compound, space group, case, functional, remark, result
wurtzite GaN, P63mc, "Fe on Ga's site next to interstitial Be, charge +1, Cs symmetry, local vibrational mode: the 3rd highest of 7, in a phonon gap", HSE06 at r2SCAN's lattice, "its lab check passed, but had no case like this", ν_harm 517 cm^-1
bare AlN(10-10), -, "reaction SiH2Cl2(g) → SiH2Cl* + Cl* (dissociative adsorption; SiH2Cl goes to the N atom and Cl to the Al atom) at two bonded surface atoms (bare Al and bare N), cell area 1.23 nm²", r2SCAN+rVV10, not checked against measurements, binding energy of the reactant to the surface (negative if bound) -4.00 eV
cubic Sc2O3, Ia-3, "Mg on Sc's site next to N on O's site, charge 0, on the Sc site with 6 O at 2.08 to 2.16 Å, atom: N with 1 O at 1.56 Å and 3 Sc at 2.04 to 2.24 Å, part of the defect", r2SCAN ΔSCF, such values missed their lab check, N 1s core-level binding energy shift relative to substitutional N on the O site in charge state -1 2.86 eV; initial-state N 1s binding-energy shift with respect to the N_O defect with charge -1 2.53 eV; final-state component of the N 1s CLS (vs. N_O with q = -1) 0.33 eV
gaseous Si(SiMe3)Cl2, -, name: dichloro(trimethylsilyl)silicon, G0W0@ωB97X-D3(BJ)//ωB97X-D3(BJ), not checked against measurements, "binding energy of occupied level 19, counted from the highest, with levels of like energy grouped 25.5 eV"
wurtzite ZnO, "P6_3mc, no. 186", "Si_Zn-Mg_Zn complex, charge +2, Cs symmetry, local vibrational mode: the 2nd highest of 9 found about its light atoms", DFT-r2SCAN, "its lab check passed, but had no case like this; further local modes may be missing", ²⁸Si→³⁰Si isotope shift of the harmonic frequency for the defect's Si atom -12.7 cm^-1
gas-phase oxygen transfer TaHCp2 + N2O → TaH(O)Cp2 + N2, -, -, PBE0-D3(BJ)//ωB97X-D3(BJ), the same calculation in ωB97M-V missed its lab check on transition metals' reaction enthalpies; strong spin-orbit coupling is left out, heat of reaction ΔH at 298 K -420.2 kJ/mol
pristine Ge(001)(2×1), -, "band of the rock of PH2 bonded to Ge (one mode per cell) at the reacting site after the step PH3(g) → PH2* + H* (at the two atoms of one dimer (bare Ge and bare Ge)), 2.6 nm² surface cell", rev-vdW-DF2, the product may have lower forms, ν̃_harm 645 cm^-1
the reaction CHCHCCHCCH* → CHCCHCCH* + CH* on Ir(100), -, -, optB88-vdW//rev-vdW-DF2, not checked against measurements, "reaction energy E_rxn, non-interacting separate adsorbates -0.06 eV"
RhSi, "Pnma, no. 62", "site-exchange disorder, direction-averaged, atomic motion neglected, long-range order 0.50, ordered limit 1, random limit 0", PBEsol + Kubo-Greenwood, "not checked against measurements; the lattice partly rebuilt itself on relaxing; a cell changed shape, which a film might not allow; not fully relaxed", residual resistivity ρ0 250 μΩ-cm
AlV2C, "P6_3/mmc, no. 194", Mn_Al defect, optB86b-vdW on r2SCAN geometries, not checked against measurements, solution energy of Mn relative to bulk Mn and bulk Al 1.15 eV
"amorphous mixed oxide of indium, gallium and zinc in the atomic proportions 10:1:1", -, "In atom (bonded to 6 O; 3.87 Å from the defect) at an O vacancy with one H 3.6 Å away (charge -1; as H on metal; the missing O was bonded to 3 In and 1 Zn; the metals nearest to the vacant site are In at 1.7 Å, In at 2.0 Å, In at 2.3 Å, In at 3.5 Å and In at 3.9 Å)", LAK on r2SCAN geometries, "such values missed their lab check, which had only other elements; a learned potential made the glass; it may ionize in a larger cell; metals trap two of the electrons, and in HSE06 such forms are almost never as stable as charge +1", ¹¹⁵In NMR quadrupolar coupling parameter C_Q -229 MHz
c-In2O3, -, "Li_In defect, C2 In site, +1 charge, spin-polarized with 1 unpaired electron(s), phonon–carrier scattering neglected, defect density 1e20 cm⁻³", HSE06 (partly with r2SCAN force constants) + T-matrix and Boltzmann transport, "the same calculation in r2SCAN missed its lab check on dopants that give free carriers; the defect's scattering is probably a little low; leaves out scattering by the defect's spin or reorientation; rough, as an atom is too loosely held to be harmonic", κph at T = 200 K 15.1 W/(m·K); κph at T = 400 K 7.73 W/(m·K); κph at T = 600 K 5.50 W/(m·K)
amorphous In-Ga-Zn oxide (In:Ga:Zn = 1:3:6), -, "O atom (bonded to 1 Ga and 3 Zn; to 1 Ga and 2 Zn without the defect; 2.61 Å from the defect) at an O vacancy (charge +2; the missing O was bonded to 1 In and 3 Zn; nearest metals Zn at 2.2 Å, Zn at 2.2 Å, Zn at 2.3 Å, In at 2.4 Å and Zn at 3.0 Å)", HSE06 on r2SCAN geometries, "such values missed their lab check; a learned potential made the glass; includes a lasting rearrangement of the glass; the sign means little, as η is near 1", nuclear quadrupole coupling constant C_Q of ¹⁷O -3.99 MHz
HfO2, "Pca2_1, no. 29", "Ti_Hf-F_O complex, charge 0, spin 1/2, on the O site with 3 Hf at a mean 2.10 Å, about C1 symmetry, nucleus: Ti with 6 O at 2.04 to 2.39 Å and 1 F at 2.15 Å, part of the defect and with the most spin", r2SCAN on HSE06 geometries, "transition-metal guests' couplings missed their lab check; much of the isotropic part may be the PAW potential's error; the electron may be partly the host's own; the orbital term is left out, and may be large; in a test radical the isotropic part was over 25% off the all-electron value", A_iso(⁴⁷Ti) 26.3 MHz
volume diffusion of Ti in fcc Cu, -, -, DFT-r2SCAN, this method missed its lab check, sum of migration energy and any defect formation energy 1.87 eV
amorphous gallium-zinc oxide (1:1 Ga:Zn), -, "O atom (neighbours Ga at 1.79 Å (which has 4 O), Ga at 1.84 Å (4 O), Zn at 2.00 Å (5 O); 3.18 Å from the defect) at an O vacancy holding one H (charge +1; as H on metal; the missing O was bonded to 2 Ga and 1 Zn; nearest metals Ga at 1.8 Å, Zn at 2.1 Å, Ga at 2.8 Å, Zn at 2.9 Å and Ga at 3.2 Å)", r2SCAN ΔSCF, "not checked against measurements; a learned potential made the glass; without the cell's charged background, about 0.2 eV higher per unit of positive charge", oxygen 1s core-level binding energy minus its mean value in the film without defects 0.56 eV
reaction Cu(cyclo[CCHCHCHCH])(P(CH3)3)* → Cu(P(CH3)3)* + cyclo[CCHCHCHCH]* on Al/Cu-terminated η2-CuAl(001) (axes b < c < a), -, -, rev-vdW-DF2, this method missed its lab check, energy barrier for the surface reaction from the adsorbed initial state 0.73 eV
three-N-backbonded Ga dangling bond plus SH near the interface between SiO2 and the polar faces of Al0.25Ga0.75N, -, "interface 1: metal-face Al0.25Ga0.75N(0001)/SiO2, 0.6 Å into Al0.25Ga0.75N", DFT-HSE06, "one site in one model; the site was built around H, so may be tight; a lower structure may be missing; the passivant also bonds to other atoms; the passivant doesn't stay bonded at the defect; the defect moves or rebonds away from this site; its depth differs with its charge; not checked against measurements", "SH binding energy (positive = bound) vs. the free radical, charge state +1 before and after 0.84 eV"
amorphous indium-gallium oxide (1:5 In:Ga), -, "mean spectrum of 8 random O atoms, no defects, quench #5, broadening = 1 eV, energy calibrated to expt. ZnO peak", r2SCAN with half a core hole, such values missed their lab check; a learned potential made the glass, "E_onset (O K-edge, σ = 0.25 Mb) 532.78 eV; centroid energy of the O K-edge absorption spectrum between 528 and 548 eV 539.29 eV; O K-edge XANES peak energy (peak 1 of 2) 534.9 eV; energy position of oxygen K-edge XANES peak 2 of 2 537.9 eV"
perovskite-phase SrTiO3 with Pb occupying 6 of the Sr sites in 8 formula units, -, "one quasirandom arrangement, vanishing stress tensor, sp. gr. P4mm", r2SCAN+rVV10, not checked against measurements, Sr-site ECoN 11.0; maximum displacement d_max of Sr from its ideal site 0.24 Å; ⟨Ti–X⟩ bond length 1.925 Å; smallest nearest-neighbor distance around Ti 1.788 Å; Ti-site ECoN 5.1; maximum displacement d_max of Ti from its ideal site 0.27 Å
Ru-site Mg in amorphous Ru50Ti50, -, averaged over sites, RPBE on r2SCAN geometries, not checked against measurements; a learned potential made the glass; sites were chosen for an easy hop of the host's atom, impurity–vacancy binding energy with a neighboring V_Ru (positive values mean attraction) -0.14 eV
reaction SiHCl3* → SiHCl2* + Cl* on Si-terminated Mo3Si(110) precovered with 3.7 N(CH3)2 per nm², -, supercell area of 1.35 nm², r2SCAN+rVV10//rev-vdW-DF2, "the same calculation in rev-vdW-DF2 missed its lab check on clean surfaces' barriers; the layer rearranges into a higher form than its reference, and a lower one may exist; the barrier may be too high, as the path starts above the reactants' lowest state; the search may have missed a lower arrangement of the layer; a lower path may have been missed; DFT didn't follow the whole path", ETS − E(separately adsorbed products) 2.03 eV
zinc-doped tetragonal ZrO2 (space group P42/nmc) with Zn on 3.12% of its cation sites and compensating vacancies on 1.56% of its O sites, -, "lattice-matched to the polar phase's (001) plane under -2% biaxial strain, own minimum-energy orientation, cation disorder from a single Zr31ZnO63 SQS", DFT-r2SCAN, the same calculation in r2SCAN+rVV10 missed its lab check, "energy difference from the polar Pca2_1 film, E − E_film(Pca2_1) 10.1 meV per formula unit"
Ta2C, "P-3m1, no. 164", Ca_Ta defect, PBEsol on r2SCAN geometries, not checked against measurements, solution energy of Ca relative to bulk Ca and bulk Ta 3.55 eV
"a single Sb adatom on Si(111), with one Cl on each top Si atom", -, -, r2SCAN+rVV10, "not checked against measurements; one such structure, met by chance", "adsorption energy referenced to the free atom, for the incorporated or reconstructed state -1.236 eV"
bare β-Si3N4 (10-10) surface, -, "surface Si atom (bonded to 3 N, and to O of the adsorbate; 0.2 Å above the adsorbate-free surface's top heavy atom) beside intact adsorbed MeOH, at a coverage of 0.76/nm²", r2SCAN+rVV10, -, shortest Si–N bond length 1.65 Å; Si-N bond length (max) 1.68 Å; substrate–adsorbate bond distance d(Si–O) 1.82 Å
Si2H6 on Ni/Si-terminated NiSi(111) with 1.7 preadsorbed CH2CHCH2 per nm², -, supercell area of 1.16 nm², rev-vdW-DF2, an adsorbed state may be short-lived; it may split as it lands, longest Si-H bond length in the adsorbate 1.51 Å; Si–Si bond distance in the adsorbate 2.35 Å
transition state for conversion of RuOF4 and HBr into RuOBrF3 and HF by homogeneous vapor-phase protonolysis, -, on the S = 0 spin surface, ωB97X-D3(BJ), -, Ru-F distance (breaking bond) 1.97 Å; MBO of the breaking Ru–F bond 0.59; H-Br distance (breaking bond) 1.51 Å; MBO of the breaking H–Br bond 0.74; r_Ru–Br (forming bond) 2.66 Å; Ru–Br Mayer bond order (forming bond) 0.61
HfC, "Fm-3m, no. 225", "vacancy-assisted Au migration, occupying the Hf lattice site, associated with a missing Hf atom", DFT-r2SCAN, not checked against measurements; an upper bound; a lower path may be missing; activation energies built on it missed their lab check, "migration barrier in all three dimensions 4.64 eV; highest saddle-point energy for solute jumps, relative to the most stable solute–vacancy pair 4.60 eV"
lone P ad-atom on Rh(111), -, -, transition-state theory on RPBE with PBEsol's prefactor, the same calculation in r2SCAN+rVV10 missed its lab check on barriers, adatom hop rate per path along the easy diffusion direction at 25 °C 300000 s⁻¹; adatom hop rate per path along the easy diffusion direction at 100 °C 8.6e+06 s⁻¹; adatom hop rate per path along the easy diffusion direction at 250 °C 4e+08 s⁻¹; adatom hop rate per path along the easy diffusion direction at 400 °C 3.3e+09 s⁻¹
AlGaSb2, "P-4m2, no. 115", "Li_Al defect, atomically ordered alloy, growth limit most favourable to defect formation, lithium and aluminum chemical potentials of -1.01 and -0.48 eV, respectively, measured from the elements", r2SCAN+rVV10 with HSE06 band edges, not checked against measurements, formation energy at the VBM for charge state -2 2.33 eV; formation energy for EF in the middle of the band gap 1.23 eV
TaP, "I4_1md, no. 109", "unsupported 2.85-nm-thick nanosheet with (001) faces, made, thickness: 20 atomic layers, termination: asymmetric (Ta on top), temperature: 300 K, transport axis: in-plane <100> with the higher conductance", RPBE on rescaled r2SCAN geometries, not checked against measurements; functionals differ widely on its moments, G_ball/W 9.29 G₀/nm; Sharvin conductance per unit area 0.251 ×10¹⁵ S/m²; ratio of ballistic conductance per cross-sectional area to that of the bulk 4.98; σ/σ_bulk (same constant τ) 3.82; majority-spin fraction of the ballistic conductance 52 %